## ordered In₀.₅Ga₀.₅Sb (P4/mmm)
PET-OMat-S (machine-learned potential) results
atomic volume: 26.7 Å^3/atom

## C₁₂H₄I₄Se₂S₄ (P-1), at 8 GPa
rVV10 results
computed band gap: 0.00 eV

## Sn2TiO4 (P42/mbc)
hybrid DFT (HSE06) results
atomic volume: 15.4 Å^3/atom

## Sc2AlInS6 (Cm)
HSE06+D3(BJ) results
remark: doubtful: the cells may differ in a second way, such as a distortion that only some of them made, so their differences needn't come from the stated change
computed direct band gap: 2.597 eV

## Nb1 Ta1 Zr1 (P3m1)
MS1 results
density of states within about 0.2 eV of the Fermi energy: 1.318 states/eV per atom
average band velocity magnitude at EF: 2.948 10⁵ m/s

## Cu1 Pd2 Sc3 (P-3m1)
DFT (PBEsol) results
E_form: -0.69 eV/atom

## Be2 Cd3 S1 Se4 (I-4m2), -1.5% biaxial strain in the (001) plane
DFT (PBEsol) results
electron effective mass m*: 0.12 m_e

## Fe1 K1 O3 (Pm-3m), on the lattice of KOsO3
DFT (PBEsol) results
bulk modulus B0: 104 GPa

## Bi1 Co1 Sb1 Y6 (P-6), +1% biaxial strain in the (10-10) plane
PET-MAD-S 1.6 (machine-learned potential) results
energy difference ΔE with respect to the unstrained lattice: 0.713 meV per atom
mean in-plane normal stress in the tension-positive convention: 0.622 GPa

## SrAuO2 (C2/m), -1.5% uniaxial strain along [010]
WC results
remark: doubtful
hole effective mass mh* harmonically averaged over directions: 1.371 m_e

## Ni2 Si2 Ti1 W1 (P2₁/m)
DFT (PBEsol) results
589 nm reflectivity: 52.28 %
real part of the complex refractive index at 589 nm: 3.591
Im(ñ) at 589 nm: 3.004
real part of the complex refractive index at 193 nm: 1.999
Im(ñ) at 193 nm: 2.002

## Ge2 O8 Sn1 Zr1 (P-42m)
DFT (r2SCAN) results
E_form: -2.05 eV/atom